Calculated properties

Formula  Symmetry  Theory  Longest distance from H to its first shell of neighbours [Å]
LiHS (lithium bisulfide)  Pmc21  DFT-PBEsol  1.359